Simulation summary

r2SCAN+rVV10 predicts that the band of the torsion of OH bonded to Hf (3 modes per cell) on hydroxylated (-111)-oriented monoclinic HfO$_{2}$ surface with 2.3 × 10¹⁴ terminal and 2.3 × 10¹⁴ bridging OH per cm² (1.3 nm² cell) (remark: not checked against measurements) has an infrared intensity per cell for polarization perpendicular to the surface of 19 km/mol. binary-encounter-Bethe (BEB) theory on Hartree-Fock orbitals with an ωB97M-V threshold predicts that gaseous SbI3 (name: antimony triiodide) (remark: not checked against measurements) has a total electron impact ionisation cross-section at 70 eV of 19.4 Å², a total electron impact ionisation cross-section at 100 eV of 17.5 Å², a total electron impact ionisation cross-section at 200 eV of 12.6 Å², a total electron impact ionisation cross-section at 500 eV of 6.81 Å² and a total electron impact ionisation cross-section at 1000 eV of 3.99 Å². DD-RSH-CAM predicts that Ni$_{\mathrm{In}}$ in InAs (remark: a further charge may be stable; this method missed its lab check) has a highest stable charge state of 0.00 e and a q$_{min}$ (lowest stable charge state) of -1 e. transition-state theory on HSE06-D3(BJ)//r2SCAN+rVV10 predicts that the reaction [C4H9S]* + Ru(tmm)(CO)3 → [C4H9S]Ru(tmm)(CO)2* + CO (Ru(tmm)(CO)3 = tricarbonyl(trimethylenemethane)ruthenium) at a full inhibitor layer of butanethiol (bound by BuSH + OH* → C4H9S* + H2O; 5.6 per nm²) on Cu$_{2}$O(100) model of the Cu native oxide, with 5.6 bridging OH sites per nm² (1.43 nm² cell, gas at 10 Pa) (remark: not checked against measurements; from a constrained structure, not a true saddle; with estimated vibrations) has an Arrhenius activation energy of the surface reaction starting from the adsorbed state at 250 °C of 6.28 eV, a log10 of the rate constant from the adsorbed state in s⁻¹ at 250 °C of -47.6 and a log10 of the fraction of impinging molecules that react at 250 °C of -62.7. CCSD(T)//ωB97X-D3(BJ) predicts that gaseous PF4 (name: phosphorus tetrafluoride) (remark: not checked against measurements) has a vertical ionization potential of 10.65 eV, a first adiabatic ionization energy of 7.41 eV, a VEA of 1.64 eV, an adiabatic electron affinity (EA_a) of 3.04 eV and an anion VDE of 4.41 eV. a collision-limit estimate on CCSD(T)//PBE0-D3(BJ) predicts that the gas-phase reaction [In(NEt2)]2 → 2 In(NEt2) (remark: not checked against measurements) has an upper bound on log10(k∞/s⁻¹) at 200 °C of 6.4, an upper bound on log10(k∞/s⁻¹) at 300 °C of 8.5 and an upper bound on log10(k∞/s⁻¹) at 400 °C of 10.1. r2SCAN predicts that a nearest-neighbor La$_{\mathrm{Al}}$–H$_{\mathrm{i}}$ pair in α-Al$_{2}$O$_{3}$ (charge -1, C1 symmetry, local vibrational mode: the 2nd highest of 3) has an ω$_{harm}$ of 1459 1/cm, a vibrational wavenumber in the harmonic approximation using a cell with 80 sites and a single k point of 1462 1/cm and a harmonic frequency with the defect's H replaced by D of 1061 1/cm. HSE06 ΔSCF on r2SCAN+rVV10 geometries gives an In atom (in CH3In; bonded to C, and to 2 Si of the surface) of reacted InMe3 (split into CH3In (on Si) and 2 × CH3 (on Si)) on Si(100)-(2×1):H with H–Si–Si–H dimers (coverage 0.85 per nm²) (remark: its lab check passed, but had no case like this; its calibration, in a metal, may not carry over; other products may be lower) an In 3d5/2 core-level binding energy (CLBE, from the surface's pre-adsorption vacuum level, aligned to one measured peak) of 449.14 eV. scalar-relativistic CCSD(T) gives a single gas-phase pair of neutral Cl and Nb atoms (lowest electronic state found, head-on collision, by centre-of-mass energy) (remark: not checked against measurements) a minimum internuclear distance at a collision energy of 30 eV of 1.309 Å, a minimum internuclear distance at a collision energy of 100 eV of 1.039 Å, a minimum internuclear distance at a collision energy of 300 eV of 0.796 Å, a minimum internuclear distance at a collision energy of 1000 eV of 0.544 Å and a minimum internuclear distance at a collision energy of 3000 eV of 0.3722 Å. rev-vdW-DF2//r2SCAN+rVV10 gives the reaction benzotriazole → C6H5N3* (with its ring open) on Mo (110), bare (1.12 nm² cell) (remark: r2SCAN+rVV10 missed its lab check on barriers) a reaction barrier from the adsorbed state of 0.12 eV and a saddle-point energy relative to the isolated reactants of -3.59 eV. r2SCAN gives an In atom (bonded to 5 O; 3.97 Å from the defect) at an O vacancy holding one H (charge -1; as H on metal; the missing O was bonded to 3 In and 1 Ga; nearest metals Ga at 1.4 Å, In at 2.0 Å, In at 2.5 Å, In at 3.6 Å and Ga at 3.9 Å) in In-Ga-Zn oxide (amorphous, 3:1:1 metal atomic ratio) (remark: not checked against measurements; a learned potential made the glass; metals trap two of the electrons, and in HSE06 such forms are almost never as stable as charge +1; without the cell's charged background, about 0.2 eV higher per unit of positive charge; with the core hole its sign may differ) a ΔE$_{B}$(In 1s, initial state) with respect to the pristine-film In average of 0.10 eV and a ΔE$_{B}$(In 1s, initial state) with respect to the same site in the defect-free cell of -0.04 eV. PBEsol predicts that Zn$_{\mathrm{Ga}}$ in GaP (charge -1) has a diagonal element of the isotropic on-site force-constant matrix of Zn of 7.8 eV/Å². scalar-relativistic r2SCAN gives a single gas-phase pair of neutral Se and Ba atoms (lowest electronic state found, relative to the separate atoms) (remark: not checked against measurements) an interaction energy at a separation of 0.3 Å of 10987.0 eV, an interaction energy at a separation of 0.35 Å of 7477.6 eV, an interaction energy at a separation of 0.4 Å of 5150.5 eV, an interaction energy at a separation of 0.45 Å of 3637.6 eV, an interaction energy at a separation of 0.5 Å of 2662.5 eV and an interaction energy at a separation of 0.6 Å of 1529.9 eV. rev-vdW-DF2 gives a vacancy of N beside a vacancy of N in free-standing monolayer h-BN (remark: such values missed their lab check) an E(+/2+) - E$_{VBM}$ of -1.75 eV, a vacuum-aligned ε(+2/+1) of -7.72 eV, an E(0/+) - E$_{VBM}$ of 0.05 eV, a vacuum-aligned ε(+1/0) of -5.92 eV, an acceptor ionization energy (-/0) of 3.61 eV and a vacuum-aligned ε(0/-1) of -2.36 eV. B3LYP-D4/C-PCM gives the 2nd TS for Si-O cleavage with OH⁻(aq) as the etching species and the Si(OSiH$_{3}$)F$_{2}$-OSiH$_{3}$ cluster standing in for SiO$_{2}$ (3 further explicit waters, etchant at 1 mol/L, associative path; at this point: Si-O breaks) a r(Si–O_leaving) of 2.571 Å and a magnitude of the imaginary frequency ν‡ of 63 1/cm. LAK on r2SCAN geometries predicts that an In atom (bonded to 4 O and 1 H; to 5 O without the defect; 1.83 Å from the defect) at an O vacancy holding one H (charge +1; as H on metal; the missing O was bonded to 3 In and 1 Zn; nearest metals Zn at 1.9 Å, In at 2.0 Å, In at 2.4 Å, In at 2.4 Å and Ga at 3.5 Å) in InGaZnO$_{4}$ (amorphous) (remark: such values missed their lab check, which had only other elements; a learned potential made the glass) has a C_Q(¹¹⁵In) of 87 MHz. LC-ωPBE-D3(BJ)/SMD//B3LYP-D4 gives Si–O bond hydrolysis of the low-k SiCOH model cluster Si(CH$_{3}$)$_{3}$-OSiH$_{3}$ in liquid water (3 further explicit waters, in pure water, direct path with no adduct) (remark: this method missed its lab check; the change with temperature is unreliable) a log10 of the pseudo-first-order Eyring rate constant per bond in s⁻¹ at 80 °C in pure water of -10.8 and a log10 of the pseudo-first-order Eyring rate constant per bond in s⁻¹ at 160 °C in pure water of -7.9. r2SCAN-D4//ωB97X-D3(BJ) predicts that the gas-phase dissociative ionization e⁻ + BH(OiPr) → B(OiPr) + H⁺ + 2 e⁻ (remark: not checked against measurements) has a thermodynamic threshold energy at 0 K of 16.23 eV. PBE0-D3(BJ) gives the gas-phase reaction ZnCl2(AsH3) → ZnCl2 + AsH3 an interatomic distance from zinc to the arsenic atom of the leaving ligand in the reactant of 2.647 Å, a cumulative Wiberg-Mayer bond order of the leaving ligand to the remaining fragment of 0.19, an inverse compliance constant of the breaking bond of 29 N/m, a net charge on the dissociating ligand in the undissociated reactant from Bader analysis of 0.16 e and a D$_{e}$ (frozen fragment geometries) of 62 kJ/mol. ωB97M-V//PBE0-D3(BJ) gives the gas-phase reaction CH3NHCHCH2 → CH2CHNH + CH3 a ΔH$_{rxn}$ at 298 K of 301.2 kJ/mol. rev-vdW-DF2 predicts that the reaction SiH2I* → SiH2* + I* on Ni/Si-terminated NiSi(010) (axes b < a < c) (remark: not checked against measurements) has a reaction energy with each species adsorbed separately of -0.87 eV. PBE0-D3(BJ)//ωB97X-D3(BJ) gives the gas-phase dissociative electron attachment e⁻ + AcOtBu → OtBu + CH3CO⁻ (parent molecule: tert-butyl acetate) (remark: not checked against measurements) a thermodynamic threshold energy at 0 K of 3.82 eV. r2SCAN on HSE06 geometries predicts that a vacancy of O in bixbyite In2O3 [Ia-3] (charge +1, spin 1/2, about C1 symmetry, nucleus: In with 6 O at 2.13 to 2.22 Å, 6.74 Å from the atom with the most spin) (remark: probably depends on the cell's size; the isotropic part lacks core polarization) has an A$_{iso}$(¹¹⁵In) of 174 MHz and an anisotropic ¹¹⁵In hyperfine interaction constant b (A∥ = a + 2b) of 1.50 MHz. PBEsol ΔSCF on r2SCAN+rVV10 geometries predicts that a C atom (in CH3Zn; bonded to 3 H and Zn) of reacted ZnMe2 (split into CH3Zn (on Al and Ni) and CH3 (on Al and Ni)) on bare NiAl(110) (coverage 1.08 per nm²) (remark: its lab check passed, but had no case like this; other products may be lower; the hole is probably overscreened in this small cell) has a BE(C 1s) relative to the Fermi edge with single-line experimental calibration of 283.34 eV.